First-principles data

1. NiAl (nickel monoaluminide) (Pm-3m), randomly distributed substitutional Hf on Al sites, 11.8 defects per 100 lattice sites, i.e. 24% of the Al sublattice: PBEsol (remark: not fully relaxed) minimum Hf–Hf nearest-neighbor distance 2.93 Å, smallest separation between any hafnium atom and its nearest aluminum neighbour 2.81 Å, smallest separation between any hafnium atom and its nearest nickel neighbour 2.47 Å, minimum Al–Al nearest-neighbor distance 2.72 Å, smallest separation between any aluminum atom and its nearest nickel neighbour 2.28 Å, minimum Ni–Ni nearest-neighbor distance 2.48 Å